First-principles data

* Ba$_3$SeTe$_2$ (P-3m1): HSE06 theoretical lowest direct bandgap 2.662 eV